{"formula": "Mg5Ag6Zn", "sg": "Immm", "xc": "r2SCAN", "Ag-4d N(E_F) per eV per Ag atom": 0.024, "Zn-3d N(E_F) per eV per Zn atom": 0.004}
{"formula": "LaMn₂Ni₃", "sg": "P6/mmm, No. 191", "xc": "r2SCAN", "La-5d N(E_F) per eV per La atom": 0.43, "La-4f N(E_F) per eV per La atom": 0.079, "Mn-3d N(E_F) per eV per Mn atom": 0.29, "Ni-3d N(E_F) per eV per Ni atom": 0.36}
{"formula": "TbCu2Ge2", "sg": "I4/mmm", "xc": "r2SCAN", "Tb-5d N(E_F) per eV per Tb atom": 0.38, "Cu-3d N(E_F) per eV per Cu atom": 0.084, "Ge-4s N(E_F) per eV per Ge atom": 0.018, "Ge-4p N(E_F) per eV per Ge atom": 0.23}
{"formula": "P₃Ru₅Sc₂", "sg": "Cmc2₁, No. 36", "xc": "r2SCAN", "Sc-3d N(E_F) per eV per Sc atom": 0.40, "Ru-4d N(E_F) per eV per Ru atom": 0.54, "P-3p N(E_F) per eV per P atom": 0.13}
{"formula": "Ba₈N₈Ru₃", "sg": "C2/m, No. 12", "xc": "r2SCAN", "Ba-5d N(E_F) per eV per Ba atom": 0.53, "Ru-4d N(E_F) per eV per Ru atom": 0.60, "N-2p N(E_F) per eV per N atom": 0.18}
{"formula": "ordered Hf₀.₅Zr₀.₅Co₂B₂", "sg": "P4/mmm, No. 123", "xc": "r2SCAN", "Hf-5d N(E_F) per eV per Hf atom": 0.34, "Zr-4d N(E_F) per eV per Zr atom": 0.39, "Co-3d N(E_F) per eV per Co atom": 0.43, "B-2p N(E_F) per eV per B atom": 0.11}
{"formula": "Au₆CaGa₃", "sg": "P1, No. 1", "xc": "r2SCAN", "Ca-3d N(E_F) per eV per Ca atom": 0.23, "Au-5d N(E_F) per eV per Au atom": 0.075, "Ga-4s N(E_F) per eV per Ga atom": 0.092, "Ga-4p N(E_F) per eV per Ga atom": 0.42}
{"formula": "Co₅V₃", "sg": "Cmmm, No. 65", "xc": "r2SCAN", "V-3d N(E_F) per eV per V atom": 0.93, "Co-3d N(E_F) per eV per Co atom": 0.40}
{"formula": "Ag₂TeO₄ (silver tellurate)", "sg": "C2/m, No. 12", "xc": "r2SCAN", "Ag-4d N(E_F) per eV per Ag atom": 0.093, "Te-5s N(E_F) per eV per Te atom": 0.003, "Te-5p N(E_F) per eV per Te atom": 0.001, "O-2p N(E_F) per eV per O atom": 0.040}
{"formula": "MnNi₈", "sg": "I4/mmm, No. 139", "xc": "r2SCAN", "Mn-3d N(E_F) per eV per Mn atom": 0.22, "Ni-3d N(E_F) per eV per Ni atom": 0.80}
{"formula": "Cu₂Se₂Tl", "sg": "I4/mmm, No. 139", "xc": "r2SCAN", "Tl-6s N(E_F) per eV per Tl atom": 0.056, "Tl-6p N(E_F) per eV per Tl atom": 0.069, "Cu-3d N(E_F) per eV per Cu atom": 0.38, "Se-4p N(E_F) per eV per Se atom": 0.62}
{"formula": "As₂CaPd₄", "sg": "Cmmm, No. 65", "xc": "r2SCAN", "Ca-3d N(E_F) per eV per Ca atom": 0.26, "Pd-4d N(E_F) per eV per Pd atom": 0.31, "As-4s N(E_F) per eV per As atom": 0.029, "As-4p N(E_F) per eV per As atom": 0.40}
{"formula": "Rh₃Sn₂Sr", "sg": "P6/mmm, No. 191", "xc": "r2SCAN", "Sr-4d N(E_F) per eV per Sr atom": 0.12, "Rh-4d N(E_F) per eV per Rh atom": 0.43, "Sn-5s N(E_F) per eV per Sn atom": 0.018, "Sn-5p N(E_F) per eV per Sn atom": 0.23}
{"formula": "Cu₆MgZn₆", "sg": "Immm, No. 71", "xc": "r2SCAN", "Cu-3d N(E_F) per eV per Cu atom": 0.077, "Zn-3d N(E_F) per eV per Zn atom": 0.005}
{"formula": "FeOTe", "sg": "Pmma, No. 51", "xc": "r²SCAN+rVV10", "Fe-3d N(E_F) per eV per Fe atom": 1.35, "O-2p N(E_F) per eV per O atom": 0.094, "Te-5s N(E_F) per eV per Te atom": 0.023, "Te-5p N(E_F) per eV per Te atom": 0.23}
{"formula": "Pd₉TeV₂", "sg": "P4/mmm, No. 123", "xc": "r2SCAN", "V-3d N(E_F) per eV per V atom": 0.88, "Pd-4d N(E_F) per eV per Pd atom": 0.42, "Te-5s N(E_F) per eV per Te atom": 0.021, "Te-5p N(E_F) per eV per Te atom": 0.71}